Simulation summary

Calculations on wz-AlN with a cation-site B concentration of 20.8% (fully relaxed, single Al38B10N48 SQS) with r²SCAN+rVV10 yield an average Z*_Born(Al) for directions perpendicular to c of 2.54 e, a mean Z*33 of Al (3 ∥ c) of 2.73 e, an average Z*_Born(B) for directions perpendicular to c of 2.29 e, a mean Z*33 of B (3 ∥ c) of 2.29 e, an average Z*_Born(N) for directions perpendicular to c of -2.49 e and a mean Z*33 of N (3 ∥ c) of -2.64 e.